{"compound": "Cs₂AgCoI₅Cl", "space_group": "Cm, monoclinic", "method": "HSE06 hybrid DFT", "electron band mass [m_e]": 1.48}
{"compound": "Cr8Rh", "space_group": "I4/mmm", "method": "DFT (PBEsol)", "electronic density of states near the Fermi level (within about 0.2 eV) [states/eV per atom]": 1.032, "shear modulus (VRH average) [GPa]": 109.9, "Young's modulus E in the Hill approximation [GPa]": 291.1, "elastic stiffness c11 [GPa]": 438.8, "elastic stiffness c12 [GPa]": 211.4, "elastic stiffness c13 [GPa]": 173.7}